Simulation summary

## TaSnTiS<sub>6</sub>, free-standing 2D crystal, +3.6% biaxial strain in its plane
DFT-r2SCAN results
DOS near E<sub>F</sub> (about ±0.2 eV): 0.215 states/eV per atom
strain energy per atom: 25.31 meV atom⁻¹
average in-plane stress (tensile positive): 2.900 N/m

## ZrNbCN (R3m)
DFT-PBEsol results
DOS near E<sub>F</sub> (about ±0.2 eV): 0.326 states/eV per atom
avg. Fermi velocity v<sub>F</sub>: 6.800 10⁵ m/s

## SnGe (F-43m, no. 216)
DFT-PBE results
polycrystalline transverse sound velocity: 2.343 km/s
θ<sub>D</sub> from the mean sound velocity: 248.9 K

## Sn2CGe (P-4m2), at 2 GPa
DFT-r2SCAN results
remark: without LO-TO splitting
highest optical phonon frequency at Γ: 492 1/cm

## RhAl<sub>2</sub> (P4/mmm, no. 123)
SCAN results
remark: doubtful: it includes the strain energy of another functional's geometry
enthalpy of formation: -0.86 eV atom⁻¹

## YLaO<sub>3</sub> (P3m1, no. 156), +3% biaxial strain in the (0001) plane
DFT-PBEsol results
unit cell dimension a: 3.893 Å
cell parameter along the c axis: 5.697 Å
density ρ: 6.126 g/cm³
mean distance to the closest neighbouring atom: 2.316 Å
shortest center-to-vertex distance in the La coordination polyhedron: 2.367 Å
longest center-to-vertex distance in the La coordination polyhedron: 2.602 Å

## NbHfTiN<sub>3</sub> (P3m1, no. 156)
DFT-PBE results
volume per atom: 10.7 Å³ per atom

## SiGe (P3m1, no. 156), at 2 GPa
DFT-HSE06 results
theoretical minimum direct band gap: 1.223 eV

## CuAgCo<sub>2</sub> (P-6m2, no. 187)
DFT-PBE results
enthalpy of formation: 0.35 eV atom⁻¹

## Ni<sub>2</sub>Pt<sub>2</sub>GeSi<sub>3</sub> (Pm, no. 6), -0.8% biaxial strain in the (010) plane
DFT-PBEsol results
unit cell dimension a: 5.356 Å
b lattice parameter: 3.551 Å
cell parameter along the c axis: 5.755 Å
density ρ: 10.08 g/cm³
mean distance to the closest neighbouring atom: 2.369 Å
shortest center-to-vertex distance in the Ni coordination polyhedron: 2.351 Å

## molybdenite (MoS<sub>2</sub>) (P6<sub>3</sub>/mmc, no. 194), at 0.5 GPa
DFT-r2SCAN results
theoretical minimum direct band gap: 1.798 eV

## GeBi<sub>3</sub>SbSe<sub>7</sub> (P3m1, no. 156)
r2SCAN+rVV10 results
m<sub>h</sub>* (harmonic average over directions): 0.173 m_0

## CdScGe (P6<sub>3</sub>mc, no. 186)
DFT-PBE results
theoretical electronic band gap: 0.00 eV

## MoAsF (R3m, no. 160), +1.5% uniaxial strain along [1-100]
rVV10 results
strain energy per atom: 1.739 meV atom⁻¹
σ (uniaxial, tension positive): 2.301 GPa

## BeCl2 (P-3m1)
HSE06@PBE results
theoretical electronic band gap: 7.19 eV

## Mn2IrCu (Pmmm, no. 47)
DFT-PBE results
enthalpy of formation: -0.09 eV atom⁻¹